hexagonal GeO₂, complex formed by an Al-for-Ge substitution and a H interstitial (Al_Ge–Hᵢ), charge +1, spin 1/2, about C1 symmetry, nucleus: Ge with 4 O at 1.73 to 1.75 Å, 4.02 Å from the atom with the most spin | DD-PBE0 on HSE06 geometries (remark: HSE06, which gave the structure, may spread the hole too far; the isotropic part lacks core polarization) | isotropic ⁷³Ge hyperfine constant: 2.28 MHz | anisotropic ⁷³Ge hyperfine coupling constant b (A∥ = a + 2b): -0.13 MHz
diamond-cubic Ge (Fd-3m, cubic), H interstitial (Hᵢ), at the measured lattice, charge 0, spin 1/2, about D3d symmetry, nucleus: Ge with 4 Ge at 2.45 Å, 9.24 Å from the atom with the most spin, mean of 6 alike | hybrid DFT (HSE06) (remark: this charge is never the stable one; probably depends on the cell's size; the isotropic part lacks core polarization) | isotropic ⁷³Ge hyperfine constant: -3.20 MHz | anisotropic ⁷³Ge hyperfine coupling constant b (A∥ = a + 2b): -0.02 MHz